GaBPAs (R3m), +2.4% biaxial strain in (0001), no Poisson relaxation
functional: PET-MAD-S 1.6 (machine-learned potential)
energy relative to the unstrained cell: 14.63 meV/atom
mean in-plane stress, positive in tension: 5.438 GPa